First-principles data

HSE06 on r2SCAN geometries gives an O atom (bonded to 4 In; 3.07 Å from the defect) at interstitial H (charge -1; as a hydroxyl; nearest metals In at 2.3 Å, In at 2.7 Å, Zn at 2.8 Å, In at 2.8 Å and Zn at 3.0 Å) in amorphous In-Zn-O with In:Zn = 1:1 (remark: such values missed their lab check; a learned potential made the glass; it may ionize in a larger cell; metals trap two of the electrons, and in HSE06 such forms are almost never as stable as charge +1; includes a lasting rearrangement of the glass) a nuclear quadrupole coupling constant C_Q of ¹⁷O of -2.26 MHz.
LAK on r2SCAN geometries gives an O atom (bonded to 3 Ga; 2.69 Å from the defect) at an O vacancy holding one H (charge +1; as H on metal; the missing O was bonded to 1 In and 3 Ga; nearest metals Ga at 1.6 Å, Ga at 2.3 Å, In at 2.4 Å, Ga at 2.5 Å and Ga at 3.1 Å) in a-InGaZnO (In:Ga:Zn = 1:3:2) (remark: such values missed their lab check; a learned potential made the glass) a nuclear quadrupole coupling constant C_Q of ¹⁷O of 5.81 MHz.
r2SCAN with semicore states gives an O atom (bonded to 2 In and 1 Ga at 1.82 to 2.13 Å) in a-InGaZnO (In:Ga:Zn = 4:2:3) (quenched, defect-free, sample ID 1) (remark: such values missed their lab check; a learned potential made the glass) a nuclear quadrupole coupling constant C_Q of ¹⁷O of 4.91 MHz.
HSE06 on r2SCAN geometries gives an O atom (bonded to 2 In, 1 Ga and 1 Zn; 3.87 Å from the defect) at an O vacancy holding one H (charge -1; as H on metal; the missing O was bonded to 2 In and 1 Ga; nearest metals Ga at 1.5 Å, In at 1.7 Å, In at 2.3 Å, Ga at 3.8 Å and In at 3.9 Å) in a-InGaZnO (In:Ga:Zn = 2:1:1) (remark: such values missed their lab check; a learned potential made the glass; metals trap two of the electrons, and in HSE06 such forms are almost never as stable as charge +1) a nuclear quadrupole coupling constant C_Q of ¹⁷O of 2.27 MHz.
HSE06 on r2SCAN geometries predicts that an O atom (of a hydroxyl; neighbours Ga at 2.07 Å (which has 5 O), Zn at 2.15 Å (4 O), In at 2.46 Å (5 O); H at 0.970 Å; 0.97 Å from the defect) at interstitial H (charge -1; as a hydroxyl; nearest metals Ga at 2.4 Å, Zn at 2.6 Å, In at 2.8 Å, Zn at 3.3 Å and Zn at 3.4 Å) in a-InGaZnO4 (low density, 4.75 g/cc) (remark: such values missed their lab check; a learned potential made the glass; metals trap two of the electrons, and in HSE06 such forms are almost never as stable as charge +1; includes a lasting rearrangement of the glass) has a nuclear quadrupole coupling constant C_Q of ¹⁷O of -5.68 MHz and a η (EFG) of 0.60.
r2SCAN gives an O atom (bonded to 1 In and 3 Zn; 2.95 Å from the defect) at an O vacancy holding one H (charge +1; as H on metal; the missing O was bonded to 1 In and 3 Zn; nearest metals In at 1.9 Å, Zn at 2.0 Å, Zn at 2.0 Å, Zn at 2.3 Å and Zn at 3.4 Å) in amorphous In-Zn oxide (In:Zn = 1:3) (remark: such values missed their lab check; a learned potential made the glass; includes a lasting rearrangement of the glass) a nuclear quadrupole coupling constant C_Q of ¹⁷O of 2.64 MHz and a η (EFG) of 0.66.
r2SCAN with semicore states predicts that an O atom (bonded to 1 Ga and 3 Zn at 1.83 to 2.07 Å) in amorphous In-Ga-Zn oxide (In:Ga:Zn = 3:1:2) (defect-free, quenched sample 4) (remark: such values missed their lab check; a learned potential made the glass; the sign means little, as η is near 1) has a nuclear quadrupole coupling constant C_Q of ¹⁷O of 2.39 MHz.
r2SCAN predicts that an O atom (bonded to 3 Ga at 1.87 to 1.92 Å) in amorphous In-Ga-O with In:Ga = 1:5 (quenched, defect-free, sample ID 2) (remark: such values missed their lab check; a learned potential made the glass) has a nuclear quadrupole coupling constant C_Q of ¹⁷O of 7.00 MHz and a η (EFG) of 0.26.
HSE06 on r2SCAN geometries gives an O atom (bonded to 2 In and 2 Ga; to 1 In and 2 Ga without the defect; 2.44 Å from the defect) at interstitial H (charge -1; as H on metal; nearest metals Ga at 1.6 Å, Ga at 2.2 Å, Ga at 3.2 Å, Ga at 3.3 Å and In at 3.4 Å) in amorphous In-Ga-Zn oxide (In:Ga:Zn = 1:4:1) (remark: such values missed their lab check; a learned potential made the glass; usually not the lowest form at this charge; includes a lasting rearrangement of the glass) a nuclear quadrupole coupling constant C_Q of ¹⁷O of 3.25 MHz.
HSE06 on r2SCAN geometries gives an O atom (bonded to 3 Ga; 2.88 Å from the defect) at an O vacancy (charge +2; the missing O was bonded to 1 In and 2 Ga; nearest metals Ga at 2.1 Å, In at 2.1 Å, Ga at 2.2 Å, Ga at 2.6 Å and Ga at 3.4 Å) in amorphous In-Ga-O with In:Ga = 1:2 (remark: such values missed their lab check; a learned potential made the glass; includes a lasting rearrangement of the glass) a nuclear quadrupole coupling constant C_Q of ¹⁷O of 4.57 MHz.
r2SCAN gives an O atom (bonded to 2 In and 2 Zn; to 2 In and 1 Zn without the defect; 3.09 Å from the defect) at an O vacancy (charge 0; the missing O was bonded to 2 In, 1 Ga and 1 Zn; nearest metals Ga at 1.6 Å, In at 1.8 Å, Zn at 2.3 Å, In at 2.7 Å and In at 3.5 Å) in a-InGaZnO (In:Ga:Zn = 5:1:6) (remark: such values missed their lab check; a learned potential made the glass) a nuclear quadrupole coupling constant C_Q of ¹⁷O of -4.09 MHz and a η (EFG) of 0.70.
r2SCAN predicts that an O atom (bonded to 3 In and 1 Zn; 2.81 Å from the defect) at interstitial H (charge -1; as a hydroxyl; nearest metals Ga at 2.4 Å, Ga at 2.5 Å, In at 2.6 Å, Zn at 3.0 Å and In at 3.1 Å) in a-InGaZnO (In:Ga:Zn = 5:1:3) (remark: such values missed their lab check; a learned potential made the glass; it may ionize in a larger cell; metals trap two of the electrons, and in HSE06 such forms are almost never as stable as charge +1; includes a lasting rearrangement of the glass) has a nuclear quadrupole coupling constant C_Q of ¹⁷O of 2.52 MHz and a η (EFG) of 0.69.
LAK on r2SCAN geometries gives an O atom (bonded to 1 In, 1 Ga and 2 Zn at 1.89 to 2.16 Å) in a-InGaZnO (In:Ga:Zn = 1:1:2) (quenched, defect-free, sample ID 5) (remark: such values missed their lab check; a learned potential made the glass) a nuclear quadrupole coupling constant C_Q of ¹⁷O of -2.41 MHz.
r2SCAN gives an O atom (bonded to 1 In, 1 Ga and 1 Zn at 1.80 to 2.11 Å) (the higher in coupling of 2 such) in a-InGaZnO (In:Ga:Zn = 3:2:1) (quenched, defect-free, sample ID 2) (remark: such values missed their lab check; a learned potential made the glass) a nuclear quadrupole coupling constant C_Q of ¹⁷O of 4.70 MHz and a η (EFG) of 0.55.
r2SCAN predicts that an O atom (bonded to 3 In and 1 Ga; 3.37 Å from the defect) at interstitial H (charge -1; as H on metal; nearest metals Zn at 1.9 Å, In at 1.9 Å, In at 2.1 Å, In at 3.2 Å and In at 3.3 Å) in a-InGaZnO (In:Ga:Zn = 2:2:1) (remark: such values missed their lab check; a learned potential made the glass; usually not the lowest form at this charge) has a nuclear quadrupole coupling constant C_Q of ¹⁷O of 2.27 MHz and a η (EFG) of 0.51.
r2SCAN with semicore states gives an O atom (bonded to 4 In at 2.07 to 2.19 Å) in a-InGaZnO (In:Ga:Zn = 10:1:1) (quenched, defect-free, sample ID 1) (remark: such values missed their lab check; a learned potential made the glass) a nuclear quadrupole coupling constant C_Q of ¹⁷O of -1.92 MHz.